- YTaO4 (I-4m2): LDA ε(0) 87.2
- LiMnPO4 (I-4): HSE06 net magnetic moment μ 0.71 μB/atom
- MoW (Pmmm), (100) in-plane biaxial strain of -3%: PBEsol lattice parameter along the a axis 3.218 Å, unit cell dimension b 4.313 Å, unit cell dimension c 8.630 Å, calculated density 15.52 g/cm3, mean nearest-neighbour distance 2.690 Å, minimum distance from W to its nearest neighbors 2.689 Å
- TiMo (R-3m): LDA mean atomic volume 15.3 Å^3/atom